DFT results

We ran DFT (PBEsol) on trigonal CaAg2Te2 (P-3m1, trigonal) and found that its minimum optical phonon frequency ω_min at the Γ point (imaginary modes negative) is 43.37 cm^-1. When cubic TaSTe (F-43m, cubic) is calculated with r2SCAN meta-GGA, the calculated energy band gap is 0.0 eV. When Si2STe3 (Cm) is calculated with HSE12s, the calculated energy band gap is 1.3 eV. When tetragonal KNaCd2Bi2 (P4mm, tetragonal) is calculated with r2SCAN meta-GGA, the average volume per atom is 32 Å³ per atom. We ran DFT (PBEsol) on tetragonal lithia (P4_2/mnm, tetragonal) (relaxed from the Pnnm structure) and found that its ΔE relative to Fm-3m is 63.28 meV atom⁻¹. When ZrSc2Fe3Pt6 (C2/m) is calculated with r2SCAN meta-GGA, the DOS near E_F (about ±0.4 eV) is 0.420 states/eV per atom, the spin polarization near E_F is -68.71 %, the largest normal-mode wavenumber at the simulation cell's Brillouin-zone center is 263.4 cm^-1, the largest atomic spin magnetic moment is 2.889 Bohr magnetons and the enthalpy of mixing ΔH_mix from the P4/mmm end members ScFePt2 and ZrFePt2 is -9.955 meV atom⁻¹. We ran AM05 on AgAl5 (P1) (on the lattice of MgAl5) (remark: doubtful) and found that its DOS near E_F (about ±0.2 eV) is 0.415 states/eV per atom. We ran r2SCAN meta-GGA on tetragonal Mg2CdO3 (P4_2/mmc, tetragonal) and found that its minimum optical phonon frequency ω_min at the Γ point (imaginary modes negative) is 36.71 cm^-1, its average lattice thermal conductivity at room temperature is 7.778 W m-1 K-1, its phonon thermal conductivity κ_ph in the plane normal to c at room temperature is 7.629 W m-1 K-1, its κ_L along the c axis at room temperature is 8.075 W m-1 K-1 and its average lattice thermal conductivity of the isotopically pure crystal at room temperature is 8.024 W m-1 K-1. When rhombohedral PbCdSe2 (R3m, rhombohedral) is calculated with r2SCAN meta-GGA, the formation energy is -0.6 eV atom⁻¹. We ran GFN1-xTB (tight binding) on monoclinic ordered PbS0.25Te0.75 (C2/m, monoclinic) ([010] axis strained uniaxially by +1.5%) and found that its average volume per atom is 28 Å³ per atom. We ran MACE-MPA-0 (machine-learned potential) on Hf3ZrN4 (Cmmm) and found that its minimum optical phonon frequency ω_min at the Γ point (imaginary modes negative) is 82.20 cm^-1. When Ta2Ru3In (P4/mmm) is calculated with HISS+SOC, the average volume per atom is 16 Å³ per atom. When tetragonal Cr3MnAl2 (P4mm, tetragonal) is calculated with MACE-MPA-0 (machine-learned potential), the formation energy is -0.2 eV atom⁻¹. When tetragonal LaNi2In2B (P4/mmm, tetragonal) is calculated with PBEsol+DMFT, the calculated energy band gap is 0.0 eV. When hexagonal KIF2 (P6_3/mmc, hexagonal) (+1.5% (10-10) biaxial strain) is calculated with r2SCAN meta-GGA, the calculated smallest direct gap is 2.072 eV. We ran WC on tetragonal Pt6InGe (I-42m, tetragonal) and found that its DOS near E_F (about ±0.2 eV) is 0.511 states/eV per atom.